DFT results

- tetragonal CSe4Y5 (I4/m, no. 87): r²SCAN nearest neighbours (Y–C) 2.47 Å, nearest neighbours (Y–Se) 2.85 Å
- monoclinic C6H6CuN2O4 (C2/c, no. 15): r2SCAN+rVV10 energy of formation -0.41 eV/atom
- monoclinic AsBiRu (P21/c, no. 14): r²SCAN energy of formation -0.14 eV/atom
- hexagonal BaGe2Pd4Sr (P-6m2, no. 187): r²SCAN colour CIELAB (L*) 75, colour CIELAB (a*) 0.00, colour CIELAB (b*) 10, colour CIELAB (C*) 10
- hexagonal Cu2Ir3Y (P6/mmm, no. 191): r²SCAN colour CIELAB (L*) 84, colour CIELAB (a*) 1, colour CIELAB (b*) 6, colour CIELAB (C*) 6
- Hf2MnCu (P4/mmm): r²SCAN sizes of spin moments (with spin-orbit coupling, Hf) 0.36 μB, sizes of spin moments (with spin-orbit coupling, Mn) 3.32 μB, net spin moment (with spin-orbit coupling) 1.97 μB per formula unit
- orthorhombic Br5ClSn3 (Cmmm, no. 65): r2SCAN+rVV10 mean Bader charge (Sn) 1.24 e, mean Bader charge (Br) -0.61 e, mean Bader charge (Cl) -0.69 e
- orthorhombic Ir3Mg5 (Cmmm, no. 65): r²SCAN permittivity at 633 nm (ε1) -11, permittivity at 633 nm (ε2) 20
- trigonal CaFeH8Mg2 (P-3m1, no. 164): r2SCAN shifted to the HSE06 gap refractive index at long wavelengths 1.98, electronic permittivity 3.92, refractive index at 589 nm 2.03, birefringence at long wavelengths 0.022, birefringence at 589 nm 0.022, Abbe number 30
- KNaTlSb (F-43m): r2SCAN+rVV10 nearest neighbours (K–Na) 3.41 Å, nearest neighbours (K–Tl) 3.41 Å, nearest neighbours (Na–Sb) 3.41 Å
- cubic CNi2Ti4 (Fd-3m, no. 227): r²SCAN unscreened plasma energy of free electrons 1.67 eV, lowest plasmon 15.31 eV, sunlight absorbed by an opaque piece 46 %, daylight through a 10 nm film 21 %, mean interband ε2 from 800 to 2500 nm 36
- tetragonal CSbY3 (P4/mbm, no. 127): r²SCAN resistivity times mean free path along worst axis 22.3 ×10⁻¹⁶ Ω m²